First-principles data

At the LDA level, Ga6N5P [Cm] (remark: doubtful: it includes the strain energy of another functional's geometry) shows a ΔE_f of -0.53 eV per atom. At the PBEsol level, Cu2NiPt [C2/m] shows a ΔE_f of -0.10 eV per atom. According to PBEsol, YSc2Al2N5 [Imm2] (remark: doubtful: it includes the strain energy of another functional's geometry) has a ΔE_f of -1.55 eV per atom. At the r2SCAN+rVV10 level, ordered TlGaSe1.5Te0.5 [P3m1] (remark: doubtful: it includes the strain energy of another functional's geometry) shows a ΔE_f of -0.34 eV per atom. According to r²SCAN, ZnCdMgSe3 [P3m1] has a ΔE_f of -1.00 eV per atom. At the PBE level, ordered Mo0.5W0.5Sb [P-3m1] shows a ΔE_f of 0.45 eV per atom. According to PBEsol, Zr2InTlO6 [Amm2] has a ΔE_f of -2.32 eV per atom. According to PBE+U, PtZnGd2O6 [P2_1/c] has a ΔE_f of -2.60 eV per atom. According to PET-MAD-S 1.6 (machine-learned potential), CdBaAsF [P4/nmm] has a ΔE_f of -2.11 eV per atom. At the PET-OMAD-S (machine-learned potential) level, In3Ga4N2As5 [R3m] shows a ΔE_f of -0.06 eV per atom. According to PBE, Nb3Zr2N5 [R-3m] has a ΔE_f of -1.26 eV per atom. According to vdW-DF-cx, V2Hf3S2Se8 [P3m1] (remark: doubtful: it includes the strain energy of another functional's geometry) has a ΔE_f of -1.19 eV per atom. At the LDA level, ordered W0.75Mo0.25SeTe [Cm] (remark: doubtful: it includes the strain energy of another functional's geometry) shows a ΔE_f of -0.36 eV per atom. According to PBEsol, Pd2GeBi [Cm] (remark: doubtful: it includes the strain energy of another functional's geometry) has a ΔE_f of -0.25 eV per atom. At the MS2 level, TaAlBa2O6 [P4/mmm] (remark: doubtful: it includes the strain energy of another functional's geometry) shows a ΔE_f of -3.15 eV per atom. According to PBE, AuB3As3 [Pm] has a ΔE_f of 0.40 eV per atom.